Computed values

Formula & Symmetry & Method & Remark & Mean electron mass [electron masses] \\
\hline
K2PdF3Cl & Amm2 & DFT-PBEsol & doubtful & 1.63 \\
BeZnSi2As4 & I-4 & optB88-vdW & doubtful & 0.33 \\
CsLaPbF6 & P3 & TASK & doubtful & 7.14 \\
Ba2SrAs2 & P-3m1 & PBEsol+D3(BJ) & - & 0.36 \\
CsKCdS2 & P3m1 & DFT (r2SCAN) & - & 0.25 \\
BAl4As5 & I-4 & DFT (r2SCAN) & - & 0.33 \\
LiZrRuSb & F-43m & LDA (VWN) & - & 0.53 \\
Ca2Ga4SO7 & R3m & r2SCAN+D3(BJ)-ATM & - & 0.30 \\
AuVO3 & Cm & DFT-PBEsol & - & 1.18 \\
Be2CdZn3Te6 & P3m1 & DFT (r2SCAN) & - & 0.15 \\
Cs2Li3At5 & C2/m & DFT-PBEsol & - & 0.23 \\
Sr2ZnBiAs & Cmc2_1 & EV93 & doubtful: the gap is so narrow that the bands may be inverted & 0.55 \\